{"compound": "amorphous InGaO_x (In/Ga = 1/5)", "system": "In atom (bonded to 6 O at 2.06 to 2.39 Å), non-defective cell, melt-quench realization 4", "method": "r²SCAN", "remark": "such values missed their lab check, which had only other elements; a learned potential made the glass; the sign means little, as η is near 1", "¹¹⁵In nuclear quadrupole coupling constant (C_Q) [MHz]": -202, "EFG tensor asymmetry": 0.93}
{"compound": "4H-SiC", "space_group": "P63mc", "system": "interstitial Mo, 4H polytype, charge +1, spin 1/2, about C3v symmetry", "method": "PBEsol on HSE06 geometries", "net spin magnetization summed over all C sites [electrons]": 0.32, "net spin magnetization summed over all Mo sites [electrons]": 0.51, "net spin magnetization summed over all Si sites [electrons]": 0.17}
{"compound": "bare tetragonal W2N(001), of the β-Mo2N type", "system": "etch step *NH + HF(g) → F (on 1 W) + *NH-H (HF splitting its H-F bond; once the site has reacted with 1 HF), surface area of 1.46 nm² per cell", "method": "r²SCAN+rVV10", "remark": "not checked against measurements; the surface is metastable, as it has a lower form", "E_ads before reaction (negative = bound) [eV]": -1.04, "reaction energy relative to the separated reactants [eV]": -2.37}
{"compound": "one bromine atom introduced into the amorphous MoN structure", "system": "in one cell, at the most stable site, with nearby atoms Mo 2.49, Mo 2.54, Mo 2.57, N 2.64, Mo 2.81, N 2.83, N 2.83, N 2.86 Å away, without zero-point energy", "method": "RPBE on rescaled r²SCAN geometries", "remark": "not checked against measurements; the glass itself settled at a site, which makes this unsure; a most stable site has a host atom moved to another place, and a lower one may have been missed; a learned potential made the glass", "energy change per atom on dissolving from Br2 gas into the most stable site [eV]": 0.89}